Calculated properties

formula; theory; result
monoclinic Pb₂O₃(102̄) covered by tetragonal BaWO₄(101); r2SCAN+rVV10 with HSE06 band edges; "band offset VBM(BaWO₄) − VBM(Pb₂O₃) -1.50 eV; band offset CBM(BaWO₄) − CBM(Pb₂O₃) 2.73 eV"
tetragonal Bi₂O₂Te(101) covered by cubic AlP(110); r2SCAN+rVV10 with HSE06 band edges; "band offset VBM(AlP) − VBM(Bi₂O₂Te) -0.652 eV; band offset CBM(AlP) − CBM(Bi₂O₂Te) 1.41 eV"
orthorhombic Ba₂ZnAs₂(010) covered by monoclinic MgWO₄(010); r2SCAN+rVV10 with HSE06 band edges; "band offset VBM(MgWO₄) − VBM(Ba₂ZnAs₂) -4.32 eV; band offset CBM(MgWO₄) − CBM(Ba₂ZnAs₂) -0.620 eV"
tetragonal CuInSe₂(101) covered by rhombohedral IrF₃(011̄2); r2SCAN+rVV10 with HSE06 band edges; "band offset VBM(IrF₃) − VBM(CuInSe₂) -0.285 eV; band offset CBM(IrF₃) − CBM(CuInSe₂) 2.20 eV"